First-principles data

Calculations on rhombohedral SnGe5N8 (R-3m, no. 166) (-2.4% biaxial strain in the (11-20) plane) with PBE+D3(BJ) yield a hole effective mass mh* harmonically averaged over directions of 0.974 m0.

With PW91, we obtain for orthorhombic HfTi2SiO8 (Pmm2, no. 25) a hole effective mass mh* harmonically averaged over directions of 1.909 m0.

Calculations on rhombohedral LuTlPI (R3m, no. 160) with TASK yield a hole effective mass mh* harmonically averaged over directions of 0.526 m0.

Calculations on rhombohedral ZnSe (R3m, no. 160) (on the lattice of ZnS) with DFT-PBEsol yield a hole effective mass mh* harmonically averaged over directions of 0.273 m0. As measured, unstrained ZnSe (zincblende, F-43m) has a hole mass of 0.6 m_e (300 K).